{"compound": "gas-phase dissociative electron attachment e⁻ + SnMe3(NHMe) → SnMe2(NHMe) + CH3⁻", "method": "PBE0-D3(BJ)//ωB97X-D3(BJ)", "remark": "not checked against measurements", "thermochemical threshold energy at 0 K [eV]": 2.80}